Relaxed structures from a DFT study of B on P's site in Ga3AlP4 (P-43m)

They can include metastable forms and reference structures, such as a clean host or a free molecule. Learned potentials proposed many of the starting structures, and made any amorphous part.

A periodic cell (Al12BGa36P47, charge -1, atomic moments summing to 0.5 μB), relaxed in r2SCAN:
96
Lattice="5.4595 10.9189 5.4595 5.4595 5.4595 -10.9189 -5.4595 10.9189 -5.4595" pbc="T T T"
Al 0.119 16.543 -16.251
Ga 0.012 13.667 -13.635
P 1.391 15.035 -12.303
Ga 2.741 8.201 -10.916
Al 0 10.915 -10.916
Ga 2.723 13.652 -10.934
Al 0 16.359 -10.937
Ga 2.728 19.096 -10.949
P 1.367 12.281 -9.555
P -1.363 15.01 -9.553
P 4.096 15.008 -9.556
P 1.36 17.737 -9.563
P 4.09 20.465 -9.563
P 4.116 9.527 -9.536
Ga 5.541 7.987 -8.353
Ga 2.74 5.457 -8.176
Ga -2.715 10.919 -8.174
Ga 2.741 10.9 -8.2
Ga -0.011 13.635 -8.181
Ga 5.464 13.642 -8.191
Ga 2.727 16.374 -8.192
Ga -0.002 19.098 -8.191
Ga 5.459 19.104 -8.193
Ga 2.734 21.837 -8.195
P 6.804 9.495 -6.88
P 4.107 6.823 -6.829
P 1.367 9.551 -6.824
P -1.366 12.285 -6.81
P 4.1 12.273 -6.825
P 1.362 15.013 -6.823
P 6.835 15.014 -6.823
P 4.096 17.737 -6.822
P 1.364 20.472 -6.829
P 6.819 20.472 -6.828
P 4.099 23.2 -6.827
Al 0.002 5.454 -5.459
Ga 2.738 8.175 -5.471
Al -0.016 10.9 -5.46
Al 5.476 10.882 -5.494
Ga 2.729 13.639 -5.463
Ga 8.225 13.674 -5.452
Al 5.464 16.372 -5.458
Ga 2.724 19.099 -5.459
Ga 2.731 24.56 -5.455
Ga -2.717 8.207 -5.446
Ga -2.885 13.454 -5.369
Al -0.03 16.345 -5.444
P 1.366 6.821 -4.095
P -1.384 9.576 -4.069
P 4.098 9.552 -4.101
P 1.359 12.277 -4.1
P 6.832 12.281 -4.117
P -1.413 14.959 -4.116
P 4.09 15.012 -4.096
P 9.604 15.063 -4.094
P 1.345 17.743 -4.086
P 6.827 17.737 -4.1
P 4.09 20.465 -4.096
B -4.037 12.32 -4.043
Ga -2.871 11.052 -2.872
Ga 0.005 2.742 -2.715
Ga 2.72 5.44 -2.718
Ga -2.729 5.462 -2.729
Ga -0.015 8.192 -2.739
Ga 2.728 10.913 -2.733
Ga -0.027 13.637 -2.732
Ga 5.459 13.638 -2.736
Ga -2.733 16.346 -2.735
Ga 2.725 16.378 -2.725
Ga 0.01 19.135 -2.692
Ga 5.463 19.101 -2.729
P -1.355 6.814 -1.357
P 4.097 6.814 -1.361
P 1.364 9.547 -1.366
P -1.38 12.258 -1.383
P 4.098 12.275 -1.364
P 1.358 15.005 -1.37
P 6.821 15.004 -1.37
P -1.363 17.739 -1.364
P 4.092 17.741 -1.36
P 1.388 4.068 -1.344
P 1.365 20.526 -1.311
Al 0.001 5.424 -0.002
Ga 2.73 8.183 0.003
Al -0.011 10.917 -0.013
Al 5.463 10.912 0.006
Ga 2.727 13.644 -0.001
Al 0.002 16.373 0.001
P 1.363 6.815 1.361
P 4.097 9.554 1.376
P 1.365 12.274 1.364
P 6.822 12.278 1.369
P 4.092 15.012 1.362
P 1.361 17.746 1.361
Ga 2.751 10.931 2.75
P 4.126 12.287 4.127

A periodic cell (Al12BGa36P47, charge +1, atomic moments summing to 1.7 μB), relaxed in r2SCAN with forces of up to 0.12 eV/Å left:
96
Lattice="5.4595 10.9189 5.4595 5.4595 5.4595 -10.9189 -5.4595 10.9189 -5.4595" pbc="T T T"
Al 0.083 16.472 -16.255
B 1.363 17.788 -14.98
Ga -0.001 13.651 -13.651
P 1.368 15.048 -12.337
P 4.095 23.199 -12.28
Ga 2.731 8.193 -10.919
Al 5.453 10.904 -10.916
Ga 2.731 13.674 -10.943
Al -0.005 16.376 -10.937
Ga 2.72 19.103 -10.941
P 4.1 9.534 -9.55
P 1.359 12.29 -9.566
P -1.369 15.005 -9.554
P 4.087 15.018 -9.562
P 1.359 17.735 -9.564
P 4.088 20.461 -9.565
Ga 5.521 8.063 -8.33
Ga 2.727 5.46 -8.181
Ga -2.729 10.919 -8.18
Ga 2.733 10.919 -8.197
Ga 8.183 10.908 -8.187
Ga -0.007 13.651 -8.183
Ga 5.462 13.651 -8.197
Ga 2.72 16.381 -8.189
Ga -0.002 19.099 -8.191
Ga 5.456 19.105 -8.194
Ga 2.728 21.834 -8.197
Ga 8.185 21.836 -8.19
P 6.806 9.506 -6.873
P 4.106 6.825 -6.844
P 1.374 9.542 -6.835
P -1.377 12.279 -6.806
P 4.098 12.278 -6.835
P 1.359 15.008 -6.819
P 6.825 15.015 -6.825
P 4.091 17.737 -6.825
P 9.584 17.735 -6.785
P 1.363 20.465 -6.828
P 6.819 20.468 -6.828
P 4.095 23.196 -6.83
Al 0.002 5.45 -5.454
Ga -2.728 8.19 -5.463
Ga 2.738 8.183 -5.465
Al 0.007 10.91 -5.474
Al 5.461 10.896 -5.489
Ga 2.73 13.642 -5.461
Ga 8.2 13.661 -5.465
Al -0.015 16.365 -5.452
Al 5.456 16.377 -5.457
Ga 2.724 19.101 -5.459
Al 5.455 21.834 -5.46
Ga -2.795 13.514 -5.337
P 1.37 6.806 -4.086
P 4.099 9.546 -4.101
P -1.368 9.558 -4.112
P 1.362 12.277 -4.102
P 6.827 12.274 -4.115
P -1.386 14.983 -4.088
P 4.09 15.004 -4.098
P 9.572 15.034 -4.087
P 1.35 17.742 -4.08
P 6.822 17.737 -4.098
P 4.088 20.467 -4.094
Ga -2.798 11.01 -2.885
Ga 0.004 2.727 -2.712
Ga 2.733 5.438 -2.708
Ga -0.004 8.193 -2.731
Ga 2.732 10.92 -2.738
Ga 0 13.647 -2.727
Ga 5.458 13.639 -2.737
Ga 2.73 16.377 -2.729
Ga -0.003 19.129 -2.707
Ga 5.458 19.103 -2.732
P -1.364 6.819 -1.369
P 4.09 6.817 -1.354
P 1.363 9.554 -1.374
P -1.395 12.268 -1.408
P 4.095 12.275 -1.367
P 1.368 15.006 -1.364
P 6.819 15.001 -1.37
P 4.097 17.732 -1.363
P 1.377 4.042 -1.314
P 1.362 20.509 -1.321
Ga 2.722 8.191 0.006
Al -0.01 10.919 -0.016
Al 5.463 10.917 -0.001
Ga 2.732 13.645 0.004
Ga 8.185 13.642 -0.002
Al 0.001 16.37 0
P 1.361 6.817 1.362
P 4.095 9.555 1.37
P 1.362 12.275 1.362
P 6.822 12.279 1.367
P 4.096 15.003 1.373
P 1.363 17.738 1.36
Ga 2.741 10.922 2.743

A periodic cell (Al6BGa18P23, charge +2), relaxed in HSE06 with forces of up to 0.11 eV/Å left:
48
Lattice="-5.4595 -5.4595 5.4595 -5.4595 5.4595 5.4595 -5.4595 0 -10.9189" pbc="T T T"
Al -5.424 0.009 -10.797
P -6.979 1.423 -6.769
Ga -7.921 -2.449 -5.763
Al -5.499 0.174 -5.485
Al -10.954 0.002 -5.409
Ga -8.287 2.778 -5.443
P -6.776 -1.32 -4.119
P -9.571 1.378 -4.085
P -12.221 -1.429 -4.044
B -10.255 -4.782 -3.407
Ga -10.975 2.784 -2.879
Ga -10.875 -2.902 -2.714
Ga -13.613 -0.04 -2.743
Ga -8.217 0.001 -2.748
Ga -2.693 0.014 -2.679
P -9.933 4.781 -2.021
P -9.53 -1.422 -1.414
P -4.088 -1.364 -1.394
P -6.773 1.346 -1.427
P -12.211 1.368 -1.404
P -6.72 -4.022 -1.333
P -15.033 -1.291 -1.331
Al -10.839 -0.013 -0.068
Ga -8.167 -2.697 0.01
Al -5.42 -0.014 0.001
Ga -7.87 2.461 0.263
P -12.192 -1.402 1.286
P -1.507 -1.371 1.302
P -9.485 -4.102 1.355
P -6.781 -1.367 1.364
P -9.542 1.33 1.365
P -4.116 1.393 1.366
P -6.783 4.144 1.384
Ga -5.466 -2.787 2.723
Ga -10.817 -2.734 2.714
Ga -2.782 0.018 2.728
Ga -10.864 2.761 2.684
Ga -8.135 -0.038 2.758
Ga -5.424 2.746 2.782
Ga -13.211 -0.185 2.913
P -6.775 -4.108 4.149
P -9.516 -1.379 4.115
P -4.173 -1.36 4.096
P -6.814 1.366 4.101
Ga -8.249 2.696 5.415
Ga -8.145 -2.739 5.486
Al -10.839 -0.001 5.47
P -9.525 1.338 6.845

A periodic cell (Al6BGa18P23, charge +1, net moment 3 μB), relaxed in HSE06 with forces of up to 0.11 eV/Å left:
48
Lattice="-5.4595 -5.4595 5.4595 -5.4595 5.4595 5.4595 -5.4595 0 -10.9189" pbc="T T T"
P -6.82 -1.341 -9.552
P -6.816 1.355 -6.842
Al -5.472 0.001 -5.459
Ga -8.196 2.742 -5.475
Al -10.902 -5.41 -5.429
Ga -8.23 -2.751 -5.441
B -9.552 -4.07 -4.088
P -6.858 -1.38 -4.095
P -9.563 1.376 -4.104
P -4.108 1.372 -4.093
Ga -10.903 -2.753 -2.77
Ga -5.456 -2.723 -2.746
Ga -8.195 0.022 -2.741
Ga -2.732 0.002 -2.726
Ga -10.934 2.742 -2.739
P -6.852 -4.075 -1.396
P -9.548 -1.378 -1.4
P -4.112 -1.349 -1.374
P -12.314 1.362 -1.361
P -6.829 1.38 -1.375
P -9.581 4.126 -1.394
P -15.019 -1.333 -1.345
Ga -8.201 -2.725 -0.003
Al -10.93 -0.001 -0.029
Al -5.476 0.01 -0.002
Ga -8.186 2.75 -0.019
P -12.31 -1.334 1.339
P -9.563 1.371 1.333
P -6.829 4.118 1.348
P -6.836 -1.362 1.359
P -4.12 1.372 1.378
Ga -10.934 -2.708 2.728
Ga -5.467 -2.73 2.713
Ga -13.692 0.044 2.686
Ga -8.202 0.012 2.716
Ga -2.737 -0.001 2.73
Ga -5.485 2.755 2.733
P -6.818 -4.073 4.107
P -9.561 -1.359 4.089
P -4.121 -1.376 4.108
P -6.834 1.373 4.087
Al -10.928 0.01 5.436
Ga -8.192 2.752 5.433
Ga -8.212 -2.729 5.46
Al -5.47 0.019 5.453
P -6.813 -1.374 6.803
P -9.552 1.375 6.801
Ga -8.201 -0.002 8.181

A periodic cell (Al6BGa18P23, net moment 2 μB), relaxed in HSE06:
48
Lattice="-5.4595 -5.4595 5.4595 -5.4595 5.4595 5.4595 -5.4595 0 -10.9189" pbc="T T T"
P -6.82 -1.323 -9.544
Ga -8.21 -0.022 -8.143
P -9.56 -1.425 -6.764
P -6.851 1.377 -6.823
Al -5.489 0.005 -5.477
Ga -8.209 2.748 -5.471
Al -10.884 -5.348 -5.367
Ga -8.229 -2.902 -5.364
B -9.569 -4.003 -4.068
P -12.294 -1.379 -4.083
P -6.848 -1.391 -4.122
P -9.569 1.371 -4.106
Ga -10.905 -2.888 -2.857
Ga -8.207 -0.019 -2.752
Ga -5.454 -2.704 -2.747
Ga -2.73 0.016 -2.726
Ga -10.925 2.749 -2.739
P -6.843 -4.071 -1.405
P -9.583 -1.417 -1.433
P -4.099 -1.344 -1.364
P -12.277 1.37 -1.378
P -6.84 1.367 -1.386
P -9.563 4.166 -1.428
P -15.036 -1.297 -1.323
Al -10.909 -0.019 -0.057
Ga -8.208 -2.716 -0.026
Al -5.469 0.026 0.003
Ga -8.193 2.768 -0.042
P -12.292 -1.337 1.328
P -9.567 1.381 1.32
P -9.568 -4.088 1.352
P -6.836 -1.354 1.351
P -4.104 1.373 1.392
P -6.829 4.118 1.353
Ga -13.679 0.103 2.597
Ga -10.94 -2.712 2.713
Ga -5.471 -2.715 2.731
Ga -8.201 0.025 2.708
Ga -5.471 2.764 2.748
P -6.821 -4.07 4.119
P -9.573 -1.349 4.079
P -6.826 1.37 4.097
Al -10.932 0.022 5.436
Ga -8.211 -2.706 5.462
Al -5.475 -0.017 5.469
Ga -8.182 2.754 5.456
P -9.563 1.382 6.815
Ga -8.19 0.004 8.186

A periodic cell (Al6BGa18P23, charge -1, net moment 1 μB), relaxed in HSE06 with forces of up to 0.16 eV/Å left:
48
Lattice="-5.4595 -5.4595 5.4595 -5.4595 5.4595 5.4595 -5.4595 0 -10.9189" pbc="T T T"
P -6.785 -1.317 -9.543
Ga -8.179 -0.002 -8.152
P -9.538 -1.378 -6.806
P -6.816 1.387 -6.823
Al -10.917 -0.014 -5.456
Al -5.48 -0.02 -5.467
Ga -8.174 2.742 -5.452
Ga -8.348 -2.903 -5.367
Al -10.805 -5.308 -5.321
P -12.272 -1.375 -4.078
P -6.867 -1.405 -4.135
P -9.554 1.364 -4.093
B -9.492 -4.05 -4.037
Ga -10.844 -2.914 -2.901
Ga -5.498 -2.724 -2.731
Ga -13.622 -0.003 -2.715
Ga -8.197 -0.038 -2.738
Ga -2.722 0.015 -2.709
Ga -10.909 2.742 -2.707
Ga -5.471 2.735 -2.74
P -9.598 -1.413 -1.415
P -4.103 -1.36 -1.36
P -12.289 1.389 -1.358
P -6.833 1.358 -1.369
P -9.531 4.117 -1.369
P -15.018 -1.306 -1.309
Ga -8.197 -2.73 -0.041
Al -10.94 -0.027 -0.03
Al -5.462 0.017 0.012
Ga -8.197 2.738 -0.003
P -9.556 -4.095 1.356
P -6.834 -1.366 1.356
P -12.295 -1.346 1.385
P -9.579 1.364 1.352
P -4.09 1.38 1.386
P -6.821 4.111 1.372
Ga -13.802 0.103 2.576
Ga -5.457 -2.709 2.742
Ga -8.197 0.015 2.72
Ga -5.455 2.765 2.762
P -6.795 -4.086 4.132
P -9.56 -1.357 4.092
P -12.316 1.332 4.064
P -6.822 1.373 4.105
Al -10.924 0.021 5.45
Ga -8.183 -2.707 5.465
Ga -8.169 2.761 5.474
P -9.547 1.374 6.833

A periodic cell (Al6BGa18P23, charge -2), relaxed in HSE06:
48
Lattice="-5.4595 -5.4595 5.4595 -5.4595 5.4595 5.4595 -5.4595 0 -10.9189" pbc="T T T"
Ga -8.163 -0.02 -8.159
P -9.531 -1.387 -6.797
P -6.786 1.384 -6.848
Al -10.908 -0.014 -5.46
Al -5.48 -0.02 -5.471
Ga -8.164 2.732 -5.483
Al -10.763 -5.314 -5.309
Ga -8.366 -2.91 -5.289
B -9.56 -4.109 -4.106
P -12.245 -1.386 -4.082
P -6.85 -1.388 -4.12
P -9.55 1.373 -4.097
P -4.1 1.363 -4.101
P -12.252 4.121 -4.113
Ga -10.74 -2.909 -2.911
Ga -5.489 -2.724 -2.733
Ga -13.618 -0.023 -2.721
Ga -8.192 -0.025 -2.734
Ga -2.717 0.017 -2.719
Ga -10.934 2.733 -2.711
P -9.58 -1.388 -1.392
P -4.098 -1.362 -1.363
P -6.824 1.366 -1.367
P -9.54 4.124 -1.392
P -15.027 -1.337 -1.339
P -12.31 1.385 -1.343
Ga -8.191 -2.726 -0.032
Al -10.94 -0.02 -0.031
Al -5.455 0.013 0.006
Ga -8.206 2.75 -0.021
P -9.569 1.366 1.345
P -6.822 -1.366 1.361
P -12.31 -1.337 1.375
P -4.081 1.363 1.376
P -6.819 4.1 1.359
Ga -13.828 0.163 2.549
Ga -10.936 -2.71 2.709
Ga -8.193 0.013 2.717
Ga -5.439 2.75 2.742
Ga -5.45 -2.724 2.751
P -6.793 -4.114 4.12
P -9.55 -1.363 4.093
P -12.308 1.341 4.066
P -6.816 1.365 4.093
Al -10.926 0.021 5.443
Ga -8.159 -2.723 5.462
Ga -8.17 2.746 5.472
P -9.544 1.362 6.824

A periodic cell (Al6BGa18P23, charge +4), relaxed in HSE06:
48
Lattice="-5.4595 -5.4595 5.4595 -5.4595 5.4595 5.4595 -5.4595 0 -10.9189" pbc="T T T"
P -6.822 -1.281 -9.446
B -5.65 0.343 -8.493
P -6.847 1.274 -6.844
Ga -7.819 -2.447 -5.77
Ga -8.22 2.841 -5.498
Al -11.004 -5.3 -5.366
Al -10.928 0.016 -5.416
Al -5.412 0.08 -5.397
P -9.453 1.351 -4.168
P -6.73 -1.358 -4.077
Ga -10.978 -2.849 -2.906
Ga -8.182 -0.035 -2.758
Ga -10.841 2.675 -2.846
Ga -13.62 0.028 -2.721
Ga -2.698 0.011 -2.71
P -9.916 4.659 -1.931
P -9.524 -1.53 -1.522
P -4.083 -1.318 -1.383
P -12.152 1.34 -1.416
P -6.775 1.351 -1.442
P -15.032 -1.184 -1.263
Al -10.774 -0.063 -0.116
Ga -8.146 -2.717 -0.023
Al -5.435 0.019 0.015
Ga -7.828 2.475 0.27
P -12.149 -1.396 1.257
P -6.79 -1.355 1.349
P -9.506 1.317 1.33
P -9.464 -4.073 1.36
P -4.116 1.432 1.392
P -6.743 4.18 1.383
Ga -5.467 -2.761 2.688
Ga -10.817 -2.729 2.715
Ga -10.808 2.716 2.699
Ga -8.118 -0.01 2.752
Ga -2.924 -0.008 2.776
Ga -5.421 2.817 2.813
Ga -13.238 -0.186 2.878
P -6.833 -4.044 4.103
P -9.522 -1.342 4.085
P -12.172 1.417 4.104
P -6.771 1.401 4.116
P -4.171 -1.431 4.156
Ga -8.207 -2.705 5.45
Ga -8.219 2.752 5.368
Al -10.807 0.038 5.46
P -6.847 -1.372 6.816
P -9.472 1.412 6.837

A periodic cell (Al6BGa18P23, charge +3, net moment 1 μB), relaxed in HSE06:
48
Lattice="-5.4595 -5.4595 5.4595 -5.4595 5.4595 5.4595 -5.4595 0 -10.9189" pbc="T T T"
Al -5.502 0.044 -10.868
P -6.977 1.4 -6.752
Ga -7.89 -2.438 -5.763
Al -5.485 0.157 -5.457
Al -10.941 0.01 -5.414
Ga -8.279 2.809 -5.436
P -12.259 -1.404 -4.074
P -6.752 -1.332 -4.105
P -9.542 1.371 -4.095
B -10.432 -4.953 -3.321
Ga -10.948 2.734 -2.853
Ga -10.996 -2.883 -2.753
Ga -8.209 -0.021 -2.754
Ga -13.617 -0.007 -2.737
Ga -2.701 0.007 -2.701
P -9.884 4.708 -1.961
P -9.532 -1.486 -1.47
P -4.082 -1.344 -1.385
P -6.774 1.34 -1.442
P -12.201 1.354 -1.389
P -6.704 -4.014 -1.33
P -15.03 -1.258 -1.315
Al -10.806 -0.039 -0.091
Ga -8.164 -2.704 0.001
Al -5.431 -0.004 0.005
Ga -7.846 2.462 0.259
P -12.176 -1.396 1.275
P -9.525 1.325 1.345
P -9.482 -4.093 1.354
P -6.788 -1.365 1.357
P -1.463 -1.336 1.376
P -4.112 1.398 1.371
P -6.766 4.156 1.379
Ga -5.467 -2.775 2.707
Ga -10.819 -2.733 2.712
Ga -10.832 2.749 2.686
Ga -8.125 -0.022 2.753
Ga -2.821 0.024 2.759
Ga -5.424 2.761 2.782
Ga -13.173 -0.183 2.917
P -6.818 -4.073 4.124
P -9.517 -1.361 4.094
P -4.174 -1.381 4.111
P -6.799 1.381 4.108
Ga -8.217 2.735 5.405
Ga -8.185 -2.719 5.475
Al -10.818 0.015 5.468
P -9.501 1.375 6.839

A periodic cell (Al6BGa18P23, charge +2, net moment 2 μB), relaxed in HSE06:
48
Lattice="-5.4595 -5.4595 5.4595 -5.4595 5.4595 5.4595 -5.4595 0 -10.9189" pbc="T T T"
P -6.893 1.332 -6.796
P -9.596 -1.457 -6.724
Al -5.476 -0.029 -5.461
Ga -8.196 -2.919 -5.438
Al -10.907 -0.001 -5.427
Ga -8.124 2.741 -5.332
P -6.871 -1.432 -4.142
P -4.115 1.335 -4.1
P -9.558 1.383 -4.093
Ga -5.473 -2.722 -2.75
Ga -8.164 0.001 -2.783
Ga -2.79 -0.008 -2.709
Ga -13.619 0.153 -2.718
Ga -5.407 2.69 -2.68
Ga -10.851 2.811 -2.742
Ga -11.211 -2.465 -2.449
P -9.493 -1.372 -1.378
P -4.139 -1.365 -1.36
P -12.15 1.415 -1.411
P -6.837 1.357 -1.368
P -9.52 4.212 -1.445
P -14.706 -0.825 -0.82
Ga -8.212 2.769 -0.069
Ga -8.189 -2.792 -0.004
Al -10.863 0.011 -0.013
Al -5.508 -0.018 0.003
Al -0.286 0.052 0.053
B -14.498 0.562 0.558
P -9.54 1.403 1.342
P -6.863 4.151 1.347
P -12.129 -1.402 1.387
P -6.865 -1.379 1.362
P -1.453 -1.375 1.437
P -4.116 1.343 1.401
Ga -13.622 0.034 2.531
Ga -5.759 2.513 2.527
Ga -5.501 -2.709 2.744
Ga -8.221 -0.002 2.713
Ga -2.828 -0.058 2.814
P -12.322 1.358 4.014
P -6.918 -4.036 4.085
P -9.568 -1.348 4.112
P -6.877 1.349 4.173
Al -10.953 0.021 5.415
Ga -8.259 -2.708 5.482
Ga -8.268 2.75 5.485
P -6.897 -1.327 6.831
P -9.621 1.373 6.836

A periodic cell (Al6BGa18P23, charge +2), relaxed in DD-RSH-CAM:
48
Lattice="-5.4595 -5.4595 5.4595 -5.4595 5.4595 5.4595 -5.4595 0 -10.9189" pbc="T T T"
Al -5.417 0.006 -10.796
P -6.974 1.423 -6.77
Ga -7.935 -2.462 -5.745
Al -5.499 0.172 -5.484
Al -10.956 0.003 -5.407
Ga -8.291 2.778 -5.446
P -6.772 -1.317 -4.12
P -9.575 1.375 -4.086
P -12.215 -1.429 -4.045
B -10.247 -4.795 -3.409
Ga -10.974 2.78 -2.866
Ga -8.218 0 -2.751
Ga -10.865 -2.904 -2.719
Ga -13.61 -0.041 -2.745
Ga -2.693 0.016 -2.675
P -9.93 4.779 -2.011
P -9.53 -1.419 -1.414
P -4.093 -1.36 -1.389
P -6.77 1.344 -1.432
P -12.214 1.362 -1.393
P -6.715 -4.02 -1.324
P -15.037 -1.288 -1.334
Al -10.836 -0.014 -0.07
Ga -8.168 -2.696 0.012
Al -5.423 -0.01 0
Ga -7.883 2.475 0.242
P -12.191 -1.398 1.275
P -1.5 -1.369 1.305
P -9.488 -4.107 1.353
P -6.778 -1.362 1.362
P -9.546 1.334 1.355
P -4.118 1.389 1.364
P -6.788 4.152 1.373
Ga -5.468 -2.789 2.722
Ga -10.818 -2.731 2.709
Ga -2.784 0.013 2.734
Ga -10.864 2.762 2.685
Ga -8.138 -0.033 2.754
Ga -5.429 2.75 2.775
Ga -13.205 -0.187 2.916
P -9.518 -1.375 4.115
P -4.18 -1.364 4.105
P -6.811 1.364 4.102
P -6.77 -4.112 4.157
Ga -8.247 2.698 5.415
Ga -8.146 -2.737 5.487
Al -10.837 0 5.469
P -9.524 1.336 6.844

A periodic cell (Al6BGa18P23, charge +1, net moment 3 μB), relaxed in DD-RSH-CAM:
48
Lattice="-5.4595 -5.4595 5.4595 -5.4595 5.4595 5.4595 -5.4595 0 -10.9189" pbc="T T T"
P -6.818 -1.336 -9.553
P -6.814 1.355 -6.839
Al -5.476 -0.001 -5.458
Ga -8.197 2.743 -5.475
Al -10.898 -5.408 -5.424
Ga -8.234 -2.762 -5.433
B -9.56 -4.082 -4.096
P -6.858 -1.379 -4.097
P -9.568 1.373 -4.109
P -4.114 1.37 -4.098
Ga -10.898 -2.763 -2.777
Ga -5.454 -2.721 -2.745
Ga -8.194 0.024 -2.742
Ga -2.735 0.005 -2.726
Ga -10.932 2.742 -2.738
P -6.851 -4.076 -1.396
P -9.548 -1.379 -1.403
P -4.111 -1.346 -1.369
P -12.308 1.362 -1.358
P -6.825 1.378 -1.372
P -9.582 4.133 -1.391
P -15.023 -1.328 -1.344
Ga -8.199 -2.725 -0.002
Al -10.924 -0.004 -0.034
Al -5.473 0.013 -0.001
Ga -8.185 2.754 -0.021
P -12.305 -1.329 1.334
P -9.565 1.369 1.328
P -6.828 4.123 1.348
P -6.831 -1.357 1.356
P -4.117 1.37 1.377
Ga -10.936 -2.705 2.727
Ga -5.47 -2.73 2.716
Ga -13.695 0.05 2.678
Ga -8.201 0.013 2.715
Ga -2.739 -0.005 2.736
Ga -5.486 2.754 2.732
P -6.815 -4.08 4.113
P -9.566 -1.352 4.09
P -4.124 -1.378 4.115
P -6.832 1.372 4.091
Al -10.931 0.013 5.434
Ga -8.192 2.752 5.438
Ga -8.213 -2.726 5.456
Al -5.472 0.017 5.454
P -6.813 -1.373 6.804
P -9.559 1.372 6.8
Ga -8.198 -0.001 8.182

A periodic cell (Al6BGa18P23, net moment 2 μB), relaxed in DD-RSH-CAM:
48
Lattice="-5.4595 -5.4595 5.4595 -5.4595 5.4595 5.4595 -5.4595 0 -10.9189" pbc="T T T"
P -6.817 -1.32 -9.546
Ga -8.211 -0.024 -8.141
P -9.56 -1.425 -6.76
P -6.852 1.375 -6.817
Al -5.488 0.003 -5.476
Ga -8.21 2.75 -5.469
Al -10.883 -5.343 -5.364
Ga -8.229 -2.906 -5.363
B -9.575 -4.012 -4.077
P -12.291 -1.378 -4.084
P -6.846 -1.39 -4.125
P -9.571 1.37 -4.107
P -4.112 1.37 -4.108
Ga -10.907 -2.894 -2.856
Ga -8.206 -0.019 -2.753
Ga -5.454 -2.704 -2.747
Ga -2.73 0.017 -2.725
Ga -10.923 2.751 -2.739
P -6.841 -4.073 -1.402
P -9.585 -1.419 -1.434
P -4.1 -1.342 -1.361
P -12.273 1.368 -1.378
P -6.839 1.365 -1.383
P -9.562 4.173 -1.428
P -15.039 -1.292 -1.318
Al -10.908 -0.021 -0.059
Ga -8.207 -2.717 -0.025
Al -5.469 0.026 0.004
Ga -8.194 2.771 -0.043
P -6.834 -1.352 1.35
P -12.291 -1.332 1.328
P -9.569 1.379 1.316
P -4.105 1.371 1.392
P -6.827 4.12 1.351
Ga -13.683 0.112 2.593
Ga -10.942 -2.712 2.713
Ga -5.47 -2.715 2.731
Ga -8.202 0.026 2.708
Ga -5.471 2.766 2.75
P -6.819 -4.072 4.12
P -9.575 -1.346 4.08
P -6.823 1.368 4.1
Al -10.933 0.022 5.436
Ga -8.212 -2.706 5.461
Al -5.473 -0.018 5.469
Ga -8.181 2.754 5.457
P -9.564 1.38 6.812
Ga -8.189 0.003 8.186

A periodic cell (Al6BGa18P23, charge -1, net moment 1 μB), relaxed in DD-RSH-CAM with forces of up to 0.14 eV/Å left:
48
Lattice="-5.4595 -5.4595 5.4595 -5.4595 5.4595 5.4595 -5.4595 0 -10.9189" pbc="T T T"
P -6.781 -1.313 -9.547
Ga -8.178 -0.001 -8.152
P -9.539 -1.375 -6.803
P -6.814 1.387 -6.818
Al -10.917 -0.014 -5.456
Al -5.48 -0.021 -5.468
Ga -8.175 2.744 -5.451
Ga -8.348 -2.904 -5.37
Al -10.807 -5.304 -5.321
P -12.269 -1.371 -4.079
P -6.866 -1.404 -4.141
P -9.557 1.361 -4.095
P -4.1 1.361 -4.107
B -9.497 -4.056 -4.042
Ga -10.846 -2.916 -2.903
Ga -5.499 -2.724 -2.731
Ga -13.622 -0.002 -2.713
Ga -8.197 -0.04 -2.738
Ga -2.722 0.015 -2.709
Ga -10.908 2.744 -2.707
Ga -5.47 2.733 -2.739
P -9.603 -1.412 -1.415
P -4.106 -1.358 -1.357
P -12.285 1.388 -1.356
P -6.831 1.354 -1.366
P -9.53 4.12 -1.365
P -15.022 -1.301 -1.304
Ga -8.198 -2.73 -0.042
Al -10.941 -0.028 -0.031
Al -5.461 0.018 0.013
Ga -8.196 2.736 -0.002
P -9.583 1.361 1.349
P -6.832 -1.363 1.353
P -12.292 -1.343 1.385
P -4.092 1.378 1.384
P -6.817 4.113 1.371
Ga -13.801 0.103 2.576
Ga -5.457 -2.709 2.742
Ga -8.197 0.016 2.72
Ga -5.453 2.766 2.763
P -6.793 -4.089 4.134
P -9.563 -1.354 4.095
P -12.313 1.327 4.067
P -6.82 1.371 4.108
Ga -8.182 -2.706 5.465
Al -10.924 0.021 5.451
Ga -8.168 2.762 5.475
P -9.549 1.372 6.831

A periodic cell (Al6BGa18P23, charge -2), relaxed in DD-RSH-CAM:
48
Lattice="-5.4595 -5.4595 5.4595 -5.4595 5.4595 5.4595 -5.4595 0 -10.9189" pbc="T T T"
Ga -8.16 -0.019 -8.16
P -9.53 -1.383 -6.795
P -6.782 1.385 -6.846
Al -10.908 -0.015 -5.46
Al -5.48 -0.02 -5.473
Ga -8.164 2.734 -5.482
Al -10.763 -5.315 -5.31
Ga -8.367 -2.91 -5.29
B -9.566 -4.114 -4.111
P -12.242 -1.382 -4.081
P -6.849 -1.385 -4.127
P -9.552 1.371 -4.099
P -4.102 1.36 -4.105
P -12.249 4.123 -4.118
Ga -10.74 -2.908 -2.911
Ga -5.492 -2.724 -2.733
Ga -13.617 -0.022 -2.717
Ga -8.193 -0.026 -2.734
Ga -2.718 0.017 -2.72
Ga -10.933 2.735 -2.711
P -9.587 -1.385 -1.39
P -4.101 -1.36 -1.361
P -6.822 1.362 -1.365
P -9.539 4.127 -1.389
P -15.031 -1.335 -1.336
P -12.307 1.387 -1.339
Ga -8.191 -2.726 -0.034
Al -10.942 -0.02 -0.03
Al -5.454 0.013 0.006
Ga -8.206 2.748 -0.021
P -9.574 1.363 1.343
P -6.819 -1.364 1.358
P -12.308 -1.334 1.377
P -4.082 1.36 1.372
P -6.817 4.102 1.356
Ga -13.829 0.163 2.549
Ga -10.934 -2.712 2.709
Ga -8.194 0.013 2.717
Ga -5.438 2.748 2.742
Ga -5.45 -2.723 2.753
P -6.791 -4.118 4.122
P -9.552 -1.361 4.096
P -12.307 1.334 4.068
P -6.814 1.362 4.095
Al -10.925 0.02 5.444
Ga -8.156 -2.722 5.462
Ga -8.171 2.745 5.473
P -9.547 1.358 6.824
